Calculated properties

With r2SCAN on r2SCAN+rVV10 geometries, we obtain for a surface W atom (bonded to H and 10 W; level with the adsorbate-free surface's top heavy atom; one of 2 alike) beside reacted HBr (split into Br (on W) and H (on W)) on bare W(110) surface (coverage = 0.88/nm2) (remark: other products may be lower) a Bader charge of W (ground state) of 0.14 e, a Bader charge of W (with the core hole, counting its charge) of -0.45 e and a range of the initial-state W 4f7/2 shifts over the like atoms (highest less lowest) of 0.06 eV.